Calculated properties

According to r²SCAN+rVV10, a freestanding (101)-oriented Hf₀.₅Zr₀.₅O₂ thin film 8 cation layers thick, cut from the ferroelectric orthorhombic Pca2_1 phase (polar axis c, Hf and Zr in alternate planes, with 3 H2O taken up on each face per 37 Å² cell) (remark: not checked against measurements; it may have no barrier to the lower form; only metastable) has a mean bond length in cation layer 7 (counted from the polarization's positive face) of 2.136 Å and a mean bond length in cation layer 8 (counted from the polarization's positive face) of 2.132 Å.

According to r²SCAN+rVV10, a vacuum-separated HfO₂ (112) slab containing 8 cation planes and constructed from the tetragonal structure (space group P42/nmc) (indexed on a 3.6 × 3.6 × 5.2 Å cell, with 2 × (O replaced by 2 F) on each face per 36 Å² cell) (remark: not checked against measurements; it may have no barrier to the lower form; only metastable) has a mean bond length in cation layer 7 (counted from the face with the higher vacuum level) of 2.130 Å and a mean bond length in cation layer 8 (counted from the face with the higher vacuum level) of 2.015 Å.